{"formula": "hexagonal Ga1 Mn1 Pt1", "sg": "P6₃/mmc", "case": "-1.6% biaxial strain in the (0001) plane", "xc": "LDA", "density of states within about 0.2 eV of the Fermi level [states/eV per atom]": 0.532, "spin polarisation near the Fermi level [%]": -36.95, "largest spin moment on one atom [μB]": 2.927, "energy relative to the unstrained cell [meV/atom]": 9.701, "mean in-plane stress, positive in tension [GPa]": -7.255}
{"formula": "MnFeCo3Pt3", "sg": "R-3m", "case": "on the lattice of MnFeCo3Ni3", "xc": "WC", "density of states within about 0.2 eV of the Fermi level [states/eV per atom]": 1.194, "spin polarisation near the Fermi level [%]": 29.37, "largest spin moment on one atom [μB]": 2.342}
{"formula": "hexagonal C2 Si1 Ta1", "sg": "P6₃mc", "case": "+3.6% biaxial strain in the (0001) plane, other dimensions held", "xc": "GGA-PBEsol", "density of states within about 0.2 eV of the Fermi level [states/eV per atom]": 0.347, "mean in-plane stress, positive in tension [GPa]": 15.78}
{"formula": "SrIn2Ag", "sg": "P4/mmm", "case": "+1.5% uniaxial strain along [100]", "xc": "GGA-PBEsol", "density of states within about 0.2 eV of the Fermi level [states/eV per atom]": 0.373, "mean Fermi velocity [10⁵ m/s]": 6.728, "uniaxial stress, positive in tension [GPa]": 0.793}
{"formula": "tetragonal C1 N2 Zr3", "sg": "I4/mmm", "xc": "r2SCAN+rVV10", "density of states within about 0.2 eV of the Fermi level [states/eV per atom]": 0.256}
{"formula": "CrFeCoCu", "sg": "F-43m", "xc": "LDA", "density of states within about 0.2 eV of the Fermi level [states/eV per atom]": 1.254, "mean Fermi velocity [10⁵ m/s]": 1.940, "spin polarisation near the Fermi level [%]": -43.52}
{"formula": "hexagonal diiron silicide", "sg": "P6₃/mmc", "xc": "revPBE", "density of states within about 0.2 eV of the Fermi level [states/eV per atom]": 0.898, "spin polarisation near the Fermi level [%]": -42.69, "largest spin moment on one atom [μB]": 2.074}
{"formula": "rhombohedral Al1 Pt1", "sg": "R3̄m", "xc": "GGA-PBEsol", "density of states within about 0.2 eV of the Fermi level [states/eV per atom]": 0.272, "mean Fermi velocity [10⁵ m/s]": 9.646, "shear modulus (Hill average) [GPa]": 61.85, "Young's modulus (Hill average) [GPa]": 167.5, "energy relative to the P213 structure [meV/atom]": 261.7, "Poisson's ratio (Hill average)": 0.354}
{"formula": "cubic Cr3 Ge1", "sg": "Pm3̄n", "case": "on the lattice of Cr3Si", "xc": "GGA-PBE", "density of states within about 0.2 eV of the Fermi level [states/eV per atom]": 0.705, "largest spin moment on one atom [μB]": 0.000}
{"formula": "trigonal C1 Ge7", "sg": "P3m1", "xc": "GFN1-xTB (tight binding)", "density of states within about 0.2 eV of the Fermi level [states/eV per atom]": 0.130, "elastic constant C11 [GPa]": 112.2, "elastic constant C12 [GPa]": 98.66, "elastic constant C13 [GPa]": 57.65, "elastic constant C33 [GPa]": 159.7, "elastic constant C44 [GPa]": 24.91}
{"formula": "tetragonal Ag1 Al1 Co1 Ti1", "sg": "P4mm", "xc": "LDA", "density of states within about 0.2 eV of the Fermi level [states/eV per atom]": 0.913, "mean Fermi velocity [10⁵ m/s]": 2.552, "largest spin moment on one atom [μB]": 0.000}
{"formula": "tetragonal Fe3 Mn1", "sg": "P4/mmm", "case": "+3% biaxial strain in the (100) plane", "xc": "optB88-vdW", "density of states within about 0.2 eV of the Fermi level [states/eV per atom]": 1.018, "mean Fermi velocity [10⁵ m/s]": 2.599, "spin polarisation near the Fermi level [%]": 36.72, "largest spin moment on one atom [μB]": 2.292}